First-principles data

formula, symmetry, system, theory, maximum host-atom displacement Δr_max [Å]
ordered Sn0.5Si0.5O2, "P2, monoclinic", "neutral Li at an interstitial site, 36-atom cell", GGA-PBEsol, 0.494